Simulation summary

* SbFeO3 in R3m: PET-OMat-S (machine-learned potential) atomic volume 14 A^3/atom